Relaxed structures from a DFT study of F at the (11-23)[1-100] symmetric tilt grain boundary in hcp Ru

They can include metastable forms and reference structures, such as a clean host or a free molecule. Learned potentials proposed many of the starting structures, and made any amorphous part.

A periodic cell (1 F and 156 Ru atoms), relaxed in r2SCAN with the first 21 atoms held:
157
Lattice="7.0255 -5.8839 0 7.0255 5.8839 0 0 0 26.038" pbc="T T T"
Ru 4.684 -3.165 0
Ru 9.367 -3.165 0
Ru 7.025 2.719 0
Ru 1.209 0.243 0.578
Ru 5.892 0.243 0.578
Ru 10.576 0.243 0.578
Ru 6.915 -2.147 1.208
Ru 4.573 3.737 1.208
Ru 9.257 3.737 1.208
Ru 6.079 -4.632 1.687
Ru 3.737 1.252 1.687
Ru 8.42 1.252 1.687
Ru 7.972 -4.632 24.351
Ru 5.631 1.252 24.351
Ru 10.314 1.252 24.351
Ru 7.135 -2.147 24.83
Ru 4.794 3.737 24.83
Ru 9.478 3.737 24.83
Ru 3.475 0.243 25.46
Ru 8.159 0.243 25.46
Ru 12.842 0.243 25.46
Ru 4.515 -1.285 2.017
Ru 9.198 -1.284 2.019
Ru 6.859 4.597 2.017
Ru 8.406 -3.747 2.546
Ru 6.063 2.135 2.547
Ru 10.747 2.135 2.547
Ru 2.169 -0.322 3.068
Ru 6.853 -0.321 3.067
Ru 11.536 -0.322 3.067
Ru 6.067 -2.773 3.581
Ru 3.725 3.11 3.58
Ru 8.407 3.109 3.581
Ru 6.867 -5.262 4.063
Ru 4.526 0.621 4.065
Ru 9.208 0.624 4.065
Ru 3.733 -1.857 4.517
Ru 8.419 -1.854 4.518
Ru 6.076 4.028 4.515
Ru 2.171 1.564 5.01
Ru 6.852 1.564 5.013
Ru 11.536 1.566 5.011
Ru 1.399 -0.901 5.505
Ru 6.083 -0.905 5.507
Ru 10.766 -0.902 5.507
Ru 6.866 -3.381 5.987
Ru 4.531 2.499 5.989
Ru 9.21 2.505 5.996
Ru 3.738 0.028 6.485
Ru 8.419 0.029 6.487
Ru 13.1 0.016 6.477
Ru 4.517 -2.443 6.964
Ru 9.204 -2.446 6.964
Ru 6.874 3.424 6.961
Ru 1.403 0.956 7.455
Ru 6.093 0.952 7.485
Ru 10.768 0.956 7.463
Ru 6.861 -1.508 7.945
Ru 11.548 -1.509 7.946
Ru 2.179 -1.512 7.95
Ru 6.083 -3.963 8.411
Ru 3.74 1.912 8.395
Ru 8.419 1.896 8.451
Ru 4.532 -0.57 8.928
Ru 9.215 -0.57 8.922
Ru 6.87 5.303 8.898
Ru 8.432 -3.055 9.386
Ru 3.73 -3.042 9.409
Ru 6.102 2.837 9.374
Ru 2.221 0.371 9.903
Ru 11.56 0.381 9.902
Ru 6.858 0.37 9.979
Ru 6.051 -2.13 10.35
Ru 10.763 -2.08 10.415
Ru 8.471 3.813 10.415
Ru 6.88 -4.621 10.783
Ru 4.535 1.376 10.823
Ru 9.228 1.33 10.941
Ru 8.519 -1.213 11.28
Ru 6.048 4.692 11.33
Ru 3.776 -1.171 11.372
Ru 4.556 -3.698 11.788
Ru 9.334 -3.692 11.8
Ru 6.996 2.309 11.779
F 6.779 -1.824 12.412
Ru 1.248 -0.258 12.37
Ru 10.625 -0.242 12.398
Ru 5.602 0.424 12.837
Ru 4.708 2.998 12.996
Ru 9.342 3.121 12.997
Ru 7.054 -3.828 13.118
Ru 8.086 -0.153 13.575
Ru 12.838 -0.298 13.675
Ru 3.339 -0.358 13.761
Ru 9.472 -3.765 14.243
Ru 4.732 -3.786 14.263
Ru 7.128 2.147 14.252
Ru 5.617 -1.295 14.741
Ru 10.311 -1.3 14.663
Ru 7.96 4.612 14.747
Ru 9.501 1.224 15.085
Ru 4.811 1.2 15.169
Ru 7.143 -4.704 15.33
Ru 3.27 -2.185 15.613
Ru 7.949 -2.185 15.559
Ru 5.608 3.699 15.61
Ru 7.181 0.289 16.125
Ru 11.829 0.266 16.148
Ru 2.474 0.295 16.174
Ru 10.298 -3.125 16.647
Ru 7.972 2.747 16.644
Ru 5.604 -3.138 16.666
Ru 4.844 -0.656 17.104
Ru 9.497 -0.656 17.1
Ru 7.168 5.205 17.163
Ru 5.623 1.831 17.604
Ru 10.294 1.824 17.602
Ru 7.974 -4.042 17.65
Ru 2.503 -1.578 18.09
Ru 7.185 -1.579 18.076
Ru 11.861 -1.583 18.089
Ru 3.286 0.896 18.583
Ru 7.961 0.886 18.569
Ru 12.64 0.891 18.587
Ru 4.831 -2.52 19.072
Ru 9.529 -2.495 19.076
Ru 7.184 3.364 19.08
Ru 5.63 -0.037 19.547
Ru 10.31 -0.028 19.547
Ru 0.95 -0.029 19.57
Ru 9.52 2.45 20.046
Ru 4.843 2.451 20.047
Ru 7.178 -3.433 20.052
Ru 7.965 -0.952 20.529
Ru 12.653 -0.951 20.534
Ru 3.284 -0.949 20.531
Ru 2.512 1.526 21.029
Ru 7.194 1.521 21.026
Ru 11.877 1.518 21.025
Ru 5.632 -1.891 21.519
Ru 10.319 -1.892 21.518
Ru 7.977 3.987 21.522
Ru 7.181 -5.296 21.978
Ru 4.842 0.589 21.975
Ru 9.523 0.587 21.975
Ru 7.983 -2.797 22.458
Ru 5.642 3.084 22.458
Ru 10.326 3.085 22.457
Ru 2.513 -0.342 22.97
Ru 7.196 -0.342 22.97
Ru 11.881 -0.344 22.97
Ru 5.648 -3.765 23.492
Ru 3.308 2.117 23.491
Ru 7.991 2.116 23.491
Ru 4.851 -1.297 24.019
Ru 9.534 -1.297 24.02
Ru 7.191 4.585 24.021

A periodic cell (1 F and 155 Ru atoms), relaxed in r2SCAN with the first 21 atoms held:
156
Lattice="7.0255 -5.8839 0 7.0255 5.8839 0 0 0 26.038" pbc="T T T"
Ru 4.684 -3.165 0
Ru 9.367 -3.165 0
Ru 7.025 2.719 0
Ru 1.209 0.243 0.578
Ru 5.892 0.243 0.578
Ru 10.576 0.243 0.578
Ru 6.915 -2.147 1.208
Ru 4.573 3.737 1.208
Ru 9.257 3.737 1.208
Ru 6.079 -4.632 1.687
Ru 3.737 1.252 1.687
Ru 8.42 1.252 1.687
Ru 7.972 -4.632 24.351
Ru 5.631 1.252 24.351
Ru 10.314 1.252 24.351
Ru 7.135 -2.147 24.83
Ru 4.794 3.737 24.83
Ru 9.478 3.737 24.83
Ru 3.475 0.243 25.46
Ru 8.159 0.243 25.46
Ru 12.842 0.243 25.46
Ru 4.512 -1.297 2.034
Ru 9.197 -1.298 2.036
Ru 6.856 4.585 2.033
Ru 8.394 -3.767 2.561
Ru 6.052 2.116 2.559
Ru 10.735 2.114 2.562
Ru 2.159 -0.343 3.082
Ru 6.843 -0.344 3.082
Ru 11.526 -0.345 3.082
Ru 6.051 -2.8 3.593
Ru 3.708 3.083 3.594
Ru 8.393 3.083 3.595
Ru 6.846 -5.298 4.08
Ru 4.505 0.59 4.075
Ru 9.188 0.591 4.078
Ru 3.71 -1.896 4.541
Ru 8.394 -1.896 4.546
Ru 6.051 3.988 4.54
Ru 2.146 1.519 5.037
Ru 6.831 1.52 5.033
Ru 11.514 1.518 5.034
Ru 1.366 -0.952 5.527
Ru 6.05 -0.953 5.526
Ru 10.735 -0.956 5.531
Ru 6.833 -3.433 6.015
Ru 4.494 2.453 6.02
Ru 9.17 2.451 6.018
Ru 3.697 -0.03 6.504
Ru 8.384 -0.037 6.517
Ru 13.068 -0.034 6.51
Ru 4.483 -2.515 6.999
Ru 9.172 -2.514 7.008
Ru 6.829 3.363 7.002
Ru 1.361 0.893 7.49
Ru 6.042 0.886 7.489
Ru 10.715 0.886 7.481
Ru 2.128 -1.589 7.978
Ru 6.82 -1.584 7.976
Ru 11.492 -1.581 7.988
Ru 6.029 -4.054 8.457
Ru 3.696 1.825 8.485
Ru 8.376 1.825 8.481
Ru 4.482 -0.652 8.935
Ru 9.157 -0.666 8.978
Ru 6.833 5.25 8.958
Ru 8.358 -3.153 9.44
Ru 6.022 2.744 9.427
Ru 10.701 2.741 9.418
Ru 2.146 0.268 9.918
Ru 6.81 0.272 9.927
Ru 11.497 0.267 9.914
Ru 5.997 -2.16 10.424
Ru 10.707 -2.184 10.465
Ru 8.376 3.689 10.463
Ru 6.794 -4.695 10.922
Ru 4.48 1.247 11.003
Ru 9.16 1.205 11.008
Ru 3.707 -1.304 11.338
Ru 6.017 4.589 11.339
Ru 8.281 -1.28 11.381
Ru 9.237 -3.879 11.812
Ru 6.867 2.088 11.811
Ru 11.542 2.075 11.816
Ru 1.184 -0.335 12.375
Ru 5.897 -0.312 12.381
Ru 10.589 -0.343 12.386
F 7.752 -2.795 12.889
Ru 4.702 3.127 13.048
Ru 9.353 3.136 13.018
Ru 3.445 -0.23 13.605
Ru 12.864 -0.205 13.6
Ru 8.181 -0.055 13.581
Ru 4.848 -3.68 14.152
Ru 7.139 2.245 14.235
Ru 9.538 -3.702 14.271
Ru 5.73 -1.191 14.68
Ru 10.324 -1.203 14.696
Ru 8.03 4.68 14.693
Ru 7.236 -4.593 15.12
Ru 4.85 1.335 15.055
Ru 9.597 1.386 15.083
Ru 3.364 -2.077 15.567
Ru 8.019 -2.06 15.614
Ru 5.655 3.802 15.585
Ru 2.554 0.37 16.11
Ru 7.254 0.385 16.083
Ru 11.9 0.381 16.087
Ru 5.684 -3.046 16.599
Ru 10.374 -3.046 16.634
Ru 8.025 2.846 16.625
Ru 4.891 -0.568 17.078
Ru 9.563 -0.562 17.101
Ru 7.218 5.34 17.081
Ru 8.015 -3.964 17.576
Ru 5.676 1.917 17.554
Ru 10.358 1.912 17.561
Ru 7.231 -1.498 18.049
Ru 2.554 -1.499 18.054
Ru 11.92 -1.496 18.057
Ru 8.005 0.965 18.547
Ru 12.685 0.971 18.545
Ru 3.325 0.96 18.557
Ru 4.878 -2.443 19.032
Ru 9.567 -2.447 19.041
Ru 7.22 3.433 19.041
Ru 0.981 0.03 19.529
Ru 5.668 0.028 19.521
Ru 10.351 0.034 19.532
Ru 7.218 -3.377 20.019
Ru 4.878 2.51 20.016
Ru 9.556 2.509 20.02
Ru 3.313 -0.904 20.506
Ru 7.998 -0.902 20.511
Ru 12.681 -0.899 20.509
Ru 2.54 1.569 21.007
Ru 7.221 1.568 21.007
Ru 11.907 1.569 21.004
Ru 5.657 -1.851 21.495
Ru 10.341 -1.85 21.502
Ru 7.998 4.033 21.502
Ru 7.204 -5.258 21.955
Ru 4.863 0.628 21.956
Ru 9.546 0.629 21.959
Ru 3.318 -2.771 22.443
Ru 8.001 -2.769 22.443
Ru 5.659 3.114 22.443
Ru 2.528 -0.32 22.958
Ru 7.212 -0.318 22.958
Ru 11.896 -0.318 22.958
Ru 5.655 -3.746 23.479
Ru 3.313 2.135 23.478
Ru 7.997 2.137 23.48
Ru 4.856 -1.284 24.007
Ru 9.54 -1.285 24.012
Ru 7.197 4.598 24.011

A periodic cell (1 F and 155 Ru atoms), relaxed in r2SCAN with the first 21 atoms held:
156
Lattice="7.0255 -5.8839 0 7.0255 5.8839 0 0 0 26.038" pbc="T T T"
Ru 4.684 -3.165 0
Ru 9.367 -3.165 0
Ru 7.025 2.719 0
Ru 1.209 0.243 0.578
Ru 5.892 0.243 0.578
Ru 10.576 0.243 0.578
Ru 6.915 -2.147 1.208
Ru 4.573 3.737 1.208
Ru 9.257 3.737 1.208
Ru 6.079 -4.632 1.687
Ru 3.737 1.252 1.687
Ru 8.42 1.252 1.687
Ru 7.972 -4.632 24.351
Ru 5.631 1.252 24.351
Ru 10.314 1.252 24.351
Ru 7.135 -2.147 24.83
Ru 4.794 3.737 24.83
Ru 9.478 3.737 24.83
Ru 3.475 0.243 25.46
Ru 8.159 0.243 25.46
Ru 12.842 0.243 25.46
Ru 4.521 -1.296 2.037
Ru 9.203 -1.293 2.035
Ru 6.856 4.596 2.033
Ru 8.4 -3.757 2.557
Ru 6.061 2.131 2.559
Ru 10.74 2.13 2.56
Ru 2.162 -0.33 3.085
Ru 6.851 -0.338 3.091
Ru 11.535 -0.329 3.086
Ru 6.059 -2.783 3.602
Ru 3.723 3.098 3.598
Ru 8.401 3.086 3.596
Ru 6.859 -5.27 4.082
Ru 4.521 0.607 4.078
Ru 9.203 0.606 4.082
Ru 3.725 -1.871 4.539
Ru 8.408 -1.873 4.545
Ru 6.07 4.015 4.546
Ru 2.166 1.546 5.017
Ru 6.842 1.547 5.037
Ru 11.532 1.539 5.041
Ru 6.071 -0.927 5.537
Ru 10.751 -0.936 5.546
Ru 1.387 -0.903 5.553
Ru 6.852 -3.409 6.041
Ru 4.511 2.48 6.019
Ru 9.197 2.484 6.024
Ru 3.711 -0.004 6.513
Ru 8.401 0.005 6.51
Ru 13.084 -0.011 6.51
Ru 4.502 -2.474 6.999
Ru 9.214 -2.436 6.999
Ru 6.847 3.404 7.011
Ru 1.426 0.898 7.466
Ru 6.045 0.917 7.498
Ru 10.782 0.947 7.501
Ru 2.151 -1.549 7.996
Ru 6.853 -1.501 7.993
Ru 11.521 -1.547 8.001
Ru 6.017 -3.997 8.526
Ru 3.766 1.847 8.485
Ru 8.398 1.874 8.483
F 8.102 -3.317 8.894
Ru 4.511 -0.623 8.942
Ru 9.197 -0.565 8.907
Ru 6.861 5.294 8.953
Ru 3.703 -3.101 9.426
Ru 6.057 2.787 9.431
Ru 6.828 0.319 9.944
Ru 11.513 0.321 9.941
Ru 2.169 0.307 9.986
Ru 6.009 -2.128 10.513
Ru 10.727 -2.144 10.454
Ru 8.389 3.752 10.467
Ru 4.484 1.302 11.004
Ru 9.18 1.269 10.998
Ru 6.761 -4.667 11.102
Ru 8.374 -1.309 11.283
Ru 3.723 -1.245 11.328
Ru 6.018 4.602 11.331
Ru 9.138 -3.685 11.7
Ru 4.521 -3.745 11.824
Ru 6.914 2.137 11.81
Ru 1.21 -0.257 12.433
Ru 10.584 -0.283 12.402
Ru 5.871 -0.218 12.466
Ru 7.012 -2.712 13.025
Ru 9.342 3.144 13.018
Ru 4.74 3.143 13.078
Ru 8.182 -0.237 13.531
Ru 3.473 -0.268 13.606
Ru 12.84 -0.242 13.586
Ru 9.49 -3.748 14.124
Ru 4.795 -3.736 14.226
Ru 7.135 2.138 14.231
Ru 5.625 -1.258 14.717
Ru 10.317 -1.256 14.688
Ru 7.97 4.632 14.709
Ru 7.191 -4.596 15.044
Ru 4.849 1.278 15.05
Ru 9.532 1.285 15.05
Ru 3.308 -2.133 15.575
Ru 8.011 -2.145 15.557
Ru 5.652 3.745 15.586
Ru 2.514 0.332 16.082
Ru 7.21 0.318 16.08
Ru 11.889 0.33 16.093
Ru 5.649 -3.103 16.614
Ru 10.324 -3.102 16.594
Ru 7.99 2.781 16.611
Ru 4.848 -0.614 17.097
Ru 9.535 -0.618 17.084
Ru 7.19 5.273 17.096
Ru 7.985 -4.01 17.548
Ru 5.644 1.866 17.555
Ru 10.328 1.869 17.559
Ru 11.885 -1.551 18.049
Ru 2.52 -1.542 18.047
Ru 7.205 -1.547 18.044
Ru 3.294 0.926 18.538
Ru 7.981 0.92 18.537
Ru 12.663 0.92 18.544
Ru 4.854 -2.482 19.037
Ru 9.539 -2.482 19.028
Ru 7.196 3.4 19.034
Ru 0.962 -0.002 19.525
Ru 5.647 -0.003 19.524
Ru 10.328 -0.001 19.523
Ru 7.197 -3.408 20.012
Ru 4.854 2.475 20.013
Ru 9.537 2.476 20.013
Ru 3.296 -0.928 20.505
Ru 7.98 -0.931 20.503
Ru 12.664 -0.929 20.504
Ru 2.522 1.541 20.999
Ru 7.206 1.54 21
Ru 11.888 1.54 21.002
Ru 5.643 -1.877 21.493
Ru 10.326 -1.875 21.493
Ru 7.984 4.008 21.493
Ru 7.191 -5.277 21.957
Ru 4.85 0.607 21.957
Ru 9.532 0.606 21.956
Ru 7.99 -2.787 22.439
Ru 5.648 3.097 22.439
Ru 10.332 3.098 22.44
Ru 2.517 -0.333 22.954
Ru 7.201 -0.334 22.953
Ru 11.885 -0.333 22.954
Ru 5.651 -3.757 23.477
Ru 3.309 2.126 23.478
Ru 7.994 2.126 23.478
Ru 4.851 -1.293 24.005
Ru 9.534 -1.293 24.004
Ru 7.193 4.591 24.005

A slab (1 F and 156 Ru atoms, net moment 1.1 μB), relaxed in r2SCAN with the first 21 atoms held:
157
Lattice="7.0255 -5.8839 0 7.0255 5.8839 0 0 0 37.92" pbc="T T F"
Ru 7.97 -4.627 17.519
Ru 5.629 1.257 17.519
Ru 10.313 1.257 17.519
Ru 7.13 -2.144 17.993
Ru 4.789 3.74 17.993
Ru 9.473 3.74 17.993
Ru 3.472 0.247 18.628
Ru 8.156 0.247 18.628
Ru 12.84 0.247 18.628
Ru 4.683 -3.158 19.201
Ru 9.366 -3.158 19.201
Ru 7.024 2.726 19.201
Ru 1.205 0.25 19.782
Ru 5.889 0.25 19.782
Ru 10.573 0.25 19.782
Ru 6.915 -2.14 20.409
Ru 4.573 3.744 20.409
Ru 9.257 3.744 20.409
Ru 6.074 -4.626 20.891
Ru 3.732 1.258 20.891
Ru 8.415 1.258 20.891
Ru 7.197 -2.757 6.49
Ru 4.855 3.127 6.49
Ru 9.539 3.127 6.49
Ru 3.278 -0.302 6.942
Ru 7.962 -0.302 6.942
Ru 12.645 -0.302 6.942
Ru 4.871 -3.678 7.36
Ru 9.555 -3.678 7.36
Ru 7.213 2.206 7.36
Ru 5.604 -1.213 7.78
Ru 10.288 -1.213 7.78
Ru 7.946 4.671 7.78
Ru 7.22 -4.616 8.256
Ru 4.878 1.268 8.256
Ru 9.562 1.268 8.256
Ru 3.307 -2.156 8.79
Ru 7.991 -2.156 8.79
Ru 5.649 3.727 8.79
Ru 2.5 0.327 9.254
Ru 7.184 0.327 9.254
Ru 11.867 0.327 9.254
Ru 5.635 -3.075 9.742
Ru 10.319 -3.075 9.742
Ru 7.977 2.809 9.742
Ru 4.867 -0.603 10.242
Ru 9.55 -0.603 10.242
Ru 7.209 5.281 10.242
Ru 7.973 -4.014 10.745
Ru 5.631 1.87 10.745
Ru 10.315 1.87 10.745
Ru 2.511 -1.544 11.229
Ru 7.195 -1.544 11.229
Ru 11.878 -1.544 11.229
Ru 3.299 0.928 11.701
Ru 7.982 0.928 11.701
Ru 12.666 0.928 11.701
Ru 4.856 -2.476 12.198
Ru 9.539 -2.476 12.198
Ru 7.197 3.408 12.198
Ru 0.956 0.013 12.697
Ru 5.64 0.012 12.697
Ru 10.324 0.012 12.697
Ru 7.192 -3.4 13.188
Ru 4.851 2.484 13.188
Ru 9.534 2.484 13.188
Ru 3.294 -0.925 13.671
Ru 7.978 -0.926 13.671
Ru 12.661 -0.926 13.671
Ru 2.52 1.545 14.162
Ru 7.204 1.545 14.162
Ru 11.887 1.545 14.162
Ru 5.639 -1.873 14.659
Ru 10.322 -1.873 14.659
Ru 7.981 4.011 14.659
Ru 7.189 -5.273 15.127
Ru 4.847 0.611 15.127
Ru 9.531 0.611 15.127
Ru 7.988 -2.779 15.607
Ru 5.646 3.105 15.607
Ru 10.33 3.105 15.607
Ru 2.513 -0.327 16.122
Ru 7.196 -0.327 16.122
Ru 11.88 -0.327 16.122
Ru 5.647 -3.752 16.641
Ru 3.305 2.131 16.642
Ru 7.989 2.131 16.642
Ru 4.848 -1.286 17.17
Ru 9.532 -1.285 17.17
Ru 7.19 4.598 17.171
Ru 4.514 -1.283 21.235
Ru 9.198 -1.284 21.236
Ru 6.855 4.601 21.235
Ru 8.397 -3.751 21.764
Ru 6.054 2.133 21.765
Ru 10.738 2.133 21.764
Ru 2.165 -0.325 22.285
Ru 6.849 -0.325 22.285
Ru 11.532 -0.324 22.285
Ru 6.06 -2.778 22.797
Ru 3.719 3.106 22.798
Ru 8.402 3.106 22.797
Ru 6.857 -5.274 23.284
Ru 4.515 0.61 23.284
Ru 9.198 0.609 23.286
Ru 3.724 -1.87 23.75
Ru 8.407 -1.869 23.746
Ru 6.066 4.015 23.749
Ru 2.159 1.55 24.239
Ru 6.844 1.552 24.236
Ru 11.527 1.55 24.237
Ru 1.385 -0.916 24.733
Ru 6.068 -0.917 24.729
Ru 10.752 -0.919 24.732
Ru 6.853 -3.392 25.217
Ru 4.509 2.491 25.22
Ru 9.197 2.491 25.217
Ru 3.722 0.007 25.716
Ru 8.408 0.01 25.719
Ru 13.093 0.006 25.717
Ru 4.507 -2.478 26.214
Ru 9.192 -2.478 26.218
Ru 6.853 3.405 26.213
Ru 1.383 0.932 26.691
Ru 6.064 0.932 26.687
Ru 10.749 0.928 26.691
Ru 2.158 -1.536 27.185
Ru 6.841 -1.528 27.172
Ru 11.529 -1.533 27.175
Ru 6.079 -4.003 27.672
Ru 3.737 1.881 27.674
Ru 8.42 1.869 27.664
Ru 4.503 -0.596 28.17
Ru 9.191 -0.602 28.173
Ru 6.851 5.29 28.171
Ru 3.708 -3.074 28.664
Ru 8.407 -3.075 28.661
Ru 6.062 2.815 28.66
Ru 2.168 0.326 29.129
Ru 6.855 0.327 29.119
Ru 11.55 0.321 29.126
Ru 10.76 -2.162 29.675
Ru 6.087 -2.137 29.661
Ru 8.44 3.747 29.69
Ru 6.804 -4.601 30.107
Ru 4.49 1.269 30.125
Ru 9.158 1.258 30.141
Ru 3.745 -1.199 30.54
Ru 8.427 -1.197 30.545
Ru 6.101 4.693 30.555
Ru 4.481 -3.708 30.971
Ru 9.225 -3.707 31.032
Ru 6.836 2.172 30.975
Ru 1.356 -0.258 31.433
Ru 6.071 -0.276 31.425
Ru 10.75 -0.283 31.43
F 1.802 1.217 32.853

A slab (1 F and 156 Ru atoms, net moment 0.7 μB), relaxed in r2SCAN with the first 21 atoms held:
157
Lattice="7.0255 -5.8839 0 7.0255 5.8839 0 0 0 37.92" pbc="T T F"
Ru 7.97 -4.627 17.519
Ru 5.629 1.257 17.519
Ru 10.313 1.257 17.519
Ru 7.13 -2.144 17.993
Ru 4.789 3.74 17.993
Ru 9.473 3.74 17.993
Ru 3.472 0.247 18.628
Ru 8.156 0.247 18.628
Ru 12.84 0.247 18.628
Ru 4.683 -3.158 19.201
Ru 9.366 -3.158 19.201
Ru 7.024 2.726 19.201
Ru 1.205 0.25 19.782
Ru 5.889 0.25 19.782
Ru 10.573 0.25 19.782
Ru 6.915 -2.14 20.409
Ru 4.573 3.744 20.409
Ru 9.257 3.744 20.409
Ru 6.074 -4.626 20.891
Ru 3.732 1.258 20.891
Ru 8.415 1.258 20.891
F 7.61 -2.772 4.638
Ru 7.103 -2.798 6.444
Ru 4.867 3.134 6.488
Ru 9.526 3.108 6.491
Ru 3.273 -0.319 6.939
Ru 7.955 -0.281 6.943
Ru 12.646 -0.315 6.943
Ru 4.863 -3.686 7.369
Ru 9.57 -3.684 7.374
Ru 7.2 2.2 7.364
Ru 5.605 -1.231 7.788
Ru 10.288 -1.214 7.797
Ru 7.936 4.663 7.778
Ru 7.219 -4.605 8.241
Ru 4.86 1.269 8.251
Ru 9.557 1.256 8.264
Ru 3.298 -2.162 8.789
Ru 7.973 -2.163 8.764
Ru 5.641 3.728 8.796
Ru 2.493 0.324 9.247
Ru 7.183 0.318 9.254
Ru 11.864 0.324 9.258
Ru 5.631 -3.077 9.747
Ru 10.313 -3.077 9.736
Ru 7.971 2.806 9.746
Ru 4.862 -0.606 10.241
Ru 9.548 -0.6 10.248
Ru 7.203 5.274 10.245
Ru 7.968 -4.016 10.737
Ru 5.625 1.865 10.744
Ru 10.31 1.867 10.749
Ru 2.507 -1.549 11.226
Ru 7.192 -1.548 11.219
Ru 11.874 -1.546 11.233
Ru 3.294 0.925 11.697
Ru 7.977 0.926 11.701
Ru 12.663 0.925 11.703
Ru 4.854 -2.479 12.198
Ru 9.535 -2.478 12.198
Ru 7.193 3.406 12.199
Ru 0.954 0.012 12.697
Ru 5.637 0.01 12.697
Ru 10.32 0.009 12.7
Ru 7.19 -3.402 13.185
Ru 4.846 2.48 13.188
Ru 9.531 2.482 13.189
Ru 3.291 -0.927 13.67
Ru 7.974 -0.927 13.671
Ru 12.659 -0.928 13.672
Ru 2.518 1.544 14.161
Ru 7.2 1.542 14.161
Ru 11.885 1.544 14.163
Ru 5.637 -1.875 14.658
Ru 10.32 -1.875 14.658
Ru 7.978 4.008 14.658
Ru 7.187 -5.273 15.127
Ru 4.845 0.609 15.127
Ru 9.528 0.61 15.127
Ru 7.986 -2.78 15.606
Ru 5.644 3.104 15.607
Ru 10.328 3.104 15.606
Ru 2.511 -0.327 16.123
Ru 7.195 -0.328 16.122
Ru 11.879 -0.328 16.122
Ru 5.646 -3.753 16.642
Ru 3.305 2.131 16.642
Ru 7.988 2.131 16.642
Ru 4.847 -1.286 17.17
Ru 9.53 -1.287 17.17
Ru 7.189 4.597 17.169
Ru 4.514 -1.284 21.236
Ru 9.197 -1.284 21.236
Ru 6.856 4.6 21.236
Ru 8.397 -3.751 21.764
Ru 6.054 2.133 21.764
Ru 10.738 2.133 21.764
Ru 2.165 -0.325 22.285
Ru 6.849 -0.325 22.285
Ru 11.533 -0.325 22.285
Ru 6.061 -2.779 22.797
Ru 3.719 3.105 22.798
Ru 8.402 3.105 22.798
Ru 6.857 -5.274 23.284
Ru 4.515 0.61 23.284
Ru 9.199 0.61 23.284
Ru 3.724 -1.869 23.748
Ru 8.408 -1.869 23.748
Ru 6.066 4.015 23.748
Ru 2.16 1.55 24.238
Ru 6.844 1.55 24.238
Ru 11.527 1.55 24.238
Ru 1.385 -0.917 24.731
Ru 6.068 -0.917 24.731
Ru 10.752 -0.917 24.731
Ru 6.853 -3.392 25.219
Ru 4.511 2.492 25.219
Ru 9.195 2.492 25.219
Ru 3.724 0.007 25.718
Ru 8.407 0.007 25.718
Ru 13.091 0.007 25.718
Ru 4.51 -2.476 26.213
Ru 9.194 -2.476 26.213
Ru 6.852 3.407 26.213
Ru 1.381 0.932 26.688
Ru 6.065 0.932 26.688
Ru 10.749 0.932 26.688
Ru 2.16 -1.534 27.177
Ru 6.843 -1.534 27.177
Ru 11.527 -1.534 27.177
Ru 6.079 -4.006 27.675
Ru 3.737 1.878 27.675
Ru 8.421 1.878 27.675
Ru 4.506 -0.596 28.173
Ru 9.189 -0.596 28.173
Ru 6.848 5.288 28.173
Ru 3.713 -3.075 28.662
Ru 8.397 -3.075 28.662
Ru 6.055 2.809 28.662
Ru 2.178 0.325 29.124
Ru 6.861 0.325 29.124
Ru 11.545 0.325 29.124
Ru 6.091 -2.137 29.664
Ru 10.775 -2.137 29.664
Ru 8.433 3.747 29.664
Ru 6.817 -4.616 30.136
Ru 4.475 1.268 30.136
Ru 9.159 1.268 30.136
Ru 3.74 -1.195 30.557
Ru 8.424 -1.195 30.557
Ru 6.082 4.689 30.557
Ru 4.489 -3.705 30.974
Ru 9.173 -3.705 30.974
Ru 6.831 2.178 30.974
Ru 1.385 -0.274 31.427
Ru 6.069 -0.273 31.427
Ru 10.752 -0.274 31.427
